When PbK2GeO4 [Pmn21] is calculated with r2SCAN with spin–orbit coupling, the valence-band spin splitting is 3 meV and the conduction-band spin splitting Δ_c is 200 meV. When SrMgSnP2O8 [P-1] is calculated with r2SCAN with spin–orbit coupling, the valence-band spin splitting is 0.00 meV, the k-linear spin-splitting coefficient of the valence band is 0.00 eV Å, the conduction-band spin splitting Δ_c is 0.00 meV and the conduction band spin splitting parameter α_c is 0.00 eV Å. When Pb4O9P2 [P21/c] is calculated with r2SCAN with spin–orbit coupling, the valence-band spin splitting is 0.00 meV, the k-linear spin-splitting coefficient of the valence band is 0.00 eV Å, the conduction-band spin splitting Δ_c is 0.00 meV and the conduction band spin splitting parameter α_c is 0.00 eV Å. When C11H8BrNO3 [P-1] is calculated with r2SCAN with spin–orbit coupling, the valence-band spin splitting is 0.00 meV, the k-linear spin-splitting coefficient of the valence band is 0.00 eV Å, the conduction-band spin splitting Δ_c is 0.00 meV and the conduction band spin splitting parameter α_c is 0.00 eV Å. We ran r2SCAN with spin–orbit coupling on BiNaF6 [R-3] and found that its valence-band spin splitting is 0.00 meV, its k-linear spin-splitting coefficient of the valence band is 0.00 eV Å, its conduction-band spin splitting Δ_c is 0.00 meV and its conduction band spin splitting parameter α_c is 0.00 eV Å. We ran r2SCAN with spin–orbit coupling on InRbO [C2/m] and found that its valence-band spin splitting is 0.00 meV, its k-linear spin-splitting coefficient of the valence band is 0.00 eV Å, its conduction-band spin splitting Δ_c is 0.00 meV and its conduction band spin splitting parameter α_c is 0.00 eV Å. When C8H26Br6O4S4Te [P-1] is calculated with r2SCAN with spin–orbit coupling, the valence-band spin splitting is 0.00 meV, the k-linear spin-splitting coefficient of the valence band is 0.00 eV Å, the split-off gap in the conduction band is 0.52 eV, the conduction-band spin splitting Δ_c is 0.00 meV and the conduction band spin splitting parameter α_c is 0.00 eV Å. We ran r2SCAN with spin–orbit coupling on C6H10NNaO9S [P-1] and found that its valence-band spin splitting is 0.00 meV, its k-linear spin-splitting coefficient of the valence band is 0.00 eV Å, its conduction-band spin splitting Δ_c is 0.00 meV and its conduction band spin splitting parameter α_c is 0.00 eV Å.